Calculated properties

r²SCAN gives topaz (Al2SiO4F2) a mean vibrational wavenumber of the Al sublattice of 447 1/cm, a mean vibrational wavenumber of the Si sublattice of 598 1/cm, a mean vibrational wavenumber of the O sublattice of 561 1/cm and a mean vibrational wavenumber of the F sublattice of 378 1/cm.
r²SCAN gives LiPr2(CN2)2F3 (space group C2/c) an upper limit of the phonon spectrum of 2197 1/cm, a highest LO phonon frequency at Γ of 2197 1/cm, an average phonon wavenumber of 452 1/cm, a Debye temperature θD from the average phonon frequency of 866 K, a width of the largest phonon bandgap of 728 1/cm and a zero-point vibrational energy (ZPVE) of 84.0 meV/atom.
r2SCAN+rVV10 predicts that CdI2-type hafnium diselenide has a mean CLTE (100 K) of 10.5 ×10⁻⁶ K⁻¹, a mean CLTE (200 K) of 12.4 ×10⁻⁶ K⁻¹, a mean CLTE (300 K) of 12.9 ×10⁻⁶ K⁻¹, a mean CLTE (400 K) of 13.1 ×10⁻⁶ K⁻¹, a mean CLTE (500 K) of 13.1 ×10⁻⁶ K⁻¹ and a mean CLTE (700 K) of 13.2 ×10⁻⁶ K⁻¹.
r²SCAN gives Ba3CaRu2O9 (space group P-3m1) a 1D u_rms(Ba) at 298 K of 0.081 Å, a 1D u_rms(Ca) at 298 K of 0.065 Å, a 1D u_rms(Ru) at 298 K of 0.054 Å and a 1D u_rms(O) at 298 K of 0.089 Å.
r2SCAN+rVV10 gives Bi2SbSe3 (space group P-3m1) a mean on-site interatomic force constant (IFC) for Bi of 81 N/m, a mean on-site interatomic force constant (IFC) for Sb of 109 N/m and a mean on-site interatomic force constant (IFC) for Se of 71 N/m.
r²SCAN predicts that CaFe2O4-type BaDy2O4 (remark: 4f levels left out) has a formation energy relative to the convex hull of 0.0 meV/atom and a mass density of 8.04 g/cc.
r²SCAN predicts that Ca2AlRhO5 (space group Cmc21) (remark: signs depend on the cell's orientation) has a linear EO (Pockels) coefficient r33 of 1.71 pm/V, a linear EO (Pockels) coefficient r42 of -0.87 pm/V, a linear EO (Pockels) coefficient r13 of 0.55 pm/V, a linear EO (Pockels) coefficient r51 of 0.31 pm/V and a linear EO (Pockels) coefficient r23 of -0.26 pm/V.
r2SCAN+U and HSE06 predicts that Mn2(PO4)Cl (space group Pna21) has an optical permittivity ε_opt of 3.00, an ionic contribution to the dielectric constant of 5.35, a real part of the refractive index of 1.73, a birefringence magnitude of 0.027, a reflectance R (hν < Eg) of 0.072 and an electronic polarizability of 10.8 Å³ per formula unit.
r²SCAN gives BaSr2GaO4F (space group I4/mcm) (remark: without LO-TO splitting) a highest optical phonon frequency at Γ of 659 1/cm.
r2SCAN+U gives ZnAlCrO4 (space group Imma) (at T = 300 K) a lattice thermal conductivity along the a axis within a single 100 nm grain of 15 W/(m·K), a lattice thermal conductivity along the b axis within a single 100 nm grain of 15 W/(m·K) and a phonon thermal conductivity in the c direction inside one 100 nm grain of 14 W/(m·K).
r2SCAN and r2SCAN+rVV10 gives YAlSe3 (space group Ama2) an optical permittivity ε_opt of 5.23, an ionic contribution to the dielectric constant of 3.76, a real part of the refractive index of 2.29, a birefringence magnitude of 0.285, a reflectance R (hν < Eg) of 0.153 and an electronic polarizability of 20.1 Å³ per formula unit.
r²SCAN gives Mg2OSe (space group Pmmn) an ε(0) of 14.1.